DFT results

- tetragonal Al2GeSe in I-42d, tetragonal: r2SCAN (remark: no self-trapped carrier was found) self-trapping energy of the hole polaron 0.00 eV
- monoclinic La5Au2(30-1) surface in C2/c, monoclinic: r2SCAN surface energy γ 0.86 J m⁻²
- orthorhombic Sm3ThN4 in Cmmm, orthorhombic: r2SCAN average volume per atom 16.4 A^3/atom
- orthorhombic Ga2Al4O8(O2) in Pnnm, orthorhombic: G0W0 with the Bethe-Salpeter equation (from r2SCAN) calculated optical energy gap from BSE on top of G0W0 4.47 eV, lowest direct exciton energy (G0W0+BSE) 4.48 eV, calculated exciton binding energy E_b accounted for in the optical band gap 2.51 eV
- Ag2SiS3 in P21/c: r2SCAN lowest E_f (antisite pair) 2.50 eV
- suredaite (PbSnS3): r2SCAN+rVV10 lowest E_f (antisite pair) 1.67 eV
- MgZrO3 in R-3, (11-20) surface, on: cation: r2SCAN NH3 adsorption energy at a metal or metalloid cation site -1.74 eV
- chalcopyrite AgInSe2 in I-42d: r2SCAN+rVV10 degree of elongation of the equilibrium particle shape 1.2, equilibrium morphology flatness 1, fractional area of the dominant set of symmetry-equivalent faces on the Wulff polyhedron 43 %, average surface energy of the equilibrium crystal shape 0.47 J m⁻², 5 nm particle formation energy -0.394 eV atom⁻¹, equilibrium crystal shape (ECS) sphericity Ψ 0.925